PtPu2 (No. 62) was studied in DFT-LDA, where its calculated bandgap energy equals 0.00 eV. Within r2SCAN meta-GGA, neutral selenium on the bromine site (site 1 of 2) in Br6SeTl2 (No. 87) (36-atom host supercell, chemical potentials taken from the elemental phases) is found to have a defect formation enthalpy ΔHf of 1.93 eV. Phosphorus replacing oxygen in La2O4Sr (No. 227) (1 of 16 replaced) was studied in GGA-PBEsol, where its calculated width of the largest electronic gap close to EF equals 2.024 eV and its calculated ε(lowest unoccupied) − ε(highest occupied) equals 0.103 eV. Within r2SCAN meta-GGA, CdS2Se3Zn4 (No. 160) is found to have a ΔHf of -0.86 eV/atom.